At the G0W0@ωB97X-D3(BJ)//ωB97X-D3(BJ) level, gaseous Mo(dmae) (name: (2-dimethylaminoethoxo)molybdenum) (remark: not checked against measurements) shows a BE of occupied level 25 (levels counted from the highest, degeneracies grouped) of 29.7 eV.
At the PBEsol ΔSCF on r2SCAN+rVV10 geometries level, a Cl atom (bonded to 3 Rh of the surface; one of 2 alike) of reacted MoOCl4 (split into Cl2MoO (on Rh) and 2 × Cl (on Rh)) on clean Rh(111) surface (coverage = 1.01/nm2) (remark: its lab check passed, but had no case like this; other products may be lower) shows a Cl 2p3/2 BE (vs. EF, one-point calibration to experiment) of 198.71 eV.
According to TASK, Ga on As's site near the interface of Al2O3 on cation-terminated In0.5Ga0.5As(001) (2.6 Å into the In0.5Ga0.5As from interface 1, the upper cation-terminated (001) face of In0.5Ga0.5As against Al2O3, at a site bonded to 2 Ga + 2 In) (remark: one site in one model; one charge is only metastable; includes a wider rearrangement of the stack; not converged with the cell's size; the same calculation in HSE06 missed its lab check) has a defect transition level (0/-1) above EV of In₀.₅Ga₀.₅As of 1.10 eV and a defect transition level (0/-2) above EV of In₀.₅Ga₀.₅As of 0.95 eV.
At the LAK on r2SCAN geometries level, an In atom (bonded to 5 O; to 6 O without the defect; 2.42 Å from the defect) at an O vacancy (charge 0; the missing O was bonded to 1 In, 1 Ga and 2 Zn; nearest metals Ga at 1.7 Å, Zn at 2.0 Å, In at 2.4 Å, Zn at 2.5 Å and Ga at 3.2 Å) in amorphous multicomponent oxide with In, Ga and Zn cations in a mole ratio of 3:2:1 (remark: such values missed their lab check, which had only other elements; a learned potential made the glass) shows a C_Q(¹¹⁵In) of -150 MHz.
According to ωB97X-D3(BJ), the pre-reaction complex of the gas-phase protolysis HfI₄ + CH₃CH(CH₃)OH → Hf(CH₃CH(CH₃)O)I3 + HI (calculated as a singlet) has a Hf–I distance (bond broken in the reaction) of 2.72 angstrom, a Mayer bond order of the Hf–I bond broken in the reaction of 1.01, a H–O distance (bond broken in the reaction) of 0.97 angstrom, a Mayer bond order of the H–O bond broken in the reaction of 0.92, a d(Hf–O) for the bond formed by the reaction of 2.26 angstrom and a MBO(Hf–O) for the bond formed during the reaction of 0.37.
At the HSE06 at r2SCAN's lattice level, a Si_Hf-Va_Hf pair in ordered Hf₀.₅Zr₀.₅O₂ (space group #7) (polar orthorhombic phase, Hf and Zr in alternate (001) planes, charge -4, C1 symmetry, local vibrational mode: the 2nd highest of 3, mainly a stretch of O-Si) (remark: its lab check passed, but had no case like this) shows a vibrational frequency in the harmonic approximation of 882 cm⁻¹.
According to binary-encounter-Bethe (BEB) theory on G0W0 levels//ωB97X-D3(BJ), gaseous AlFBr (name: bromofluoroaluminium) (remark: not checked against measurements) has an electron energy at the peak of the ionisation cross section of 67 eV.
According to DFT (r2SCAN), C at an interstitial site near the interface between (001)-oriented silicon and its SiO₂ overlayer in model 2 (1.3 Å from interface 1 into the Si, q = +1: bonded to 3 Si, q = -2: bonded to 3 Si) (remark: one site in one model; one charge is only metastable; includes a wider rearrangement of the stack; the defect moves or rebonds away from this site; the same calculation in HSE06 missed its lab check) has a +1/0 trap level above the silicon valence band edge of -0.22 eV.
At the DFT (r2SCAN) level, a Ga atom (bonded to 4 O; 3.33 Å from the defect) at an O vacancy holding one H (charge +1; as H on metal; the missing O was bonded to 2 Ga and 1 Zn; nearest metals Zn at 1.9 Å, Ga at 2.0 Å, Ga at 3.1 Å, Zn at 3.3 Å and Zn at 3.5 Å) in amorphous Ga-Zn-O with Ga:Zn = 1:1 (remark: such values missed their lab check; a learned potential made the glass) shows a ⁷¹Ga quadrupolar coupling constant C_Q of -20.0 MHz and an EFG asymmetry parameter η of 0.67.
At the level of a mean-field microkinetic model on r2SCAN+rVV10//rev-vdW-DF2 (worse than guessing on published processes), thermal ALD of Ru on Ru(10-11) from Ru(acac)2(CO)2, then O2 (doses: 10 Pa for 2 s then 100 Pa for 10 s, with 5 s purges, acac: acetylacetonate) (remark: this model missed its lab check; the precursor already loosens a ligand as it lands; the model has no sink for the precursor's carbon, so any that stays limits growth; saturation is unsure, as dense layers rebuild the surface) shows a lower bound of the atomic layer deposition temperature window, scanned over 50–400 °C of 150 °C.
At the DFT (r2SCAN) level, (100) cleavage through a layer of substitutional Ir on Mo sites in Mo (space group #229) (Ir coverage 2.52 atoms nm⁻² or 1 per 4 primitive 1×1 cells, no net cell charge, cleavage through a 1.58 Å interlayer gap) (remark: r2SCAN probably overstates the clean faces' magnetism) shows a normal traction Tn at rigid opening δ = 0.25 Å of 27.0 GPa, a normal traction Tn at rigid opening δ = 0.45 Å of 36.4 GPa, a normal traction Tn at rigid opening δ = 0.65 Å of 39.7 GPa, a normal traction Tn at rigid opening δ = 0.9 Å of 37.6 GPa, a normal traction Tn at rigid opening δ = 1.4 Å of 27.3 GPa and a normal traction Tn at rigid opening δ = 2.2 Å of 12.2 GPa.
At the r2SCAN+rVV10 level, the reaction (O)2Sn(NMe2)2* + H2O → (O)2Sn(NMe2)(OH)* + HNMe2 (co-reactant's ligand exchange; following O-H* + Sn(NMe2)4 → O-Sn(NMe2)3* + HNMe2 and then O-H* + O-Sn(NMe2)3* → (O)2Sn(NMe2)2* + HNMe2; the grafted Sn is bonded to two O of the surface) on a-SiO₂ (4.1 OH/nm²) (periodic cell with a 1.45 nm² cross section) (remark: not checked against measurements; one patch of a glass that a learned potential made) shows a reactant adsorption energy (negative if bound) of -0.81 eV, a final-state energy with the by-product desorbed, referenced to the isolated reactants of -0.05 eV, a reaction energy from separated reactants to separated products at the most favorable site found of -0.29 eV, an energy of reaction with all products still adsorbed, relative to the isolated reactants of -1.58 eV and a ΔE_des (gaseous product) of 1.53 eV.